First-principles data

- TaNbO5 [Pmm2], neutral F interstitial, 28-atom cell, from the pure elements: SevenNet-0 (machine-learned potential) defect formation enthalpy ΔH$_f$ -1.39 eV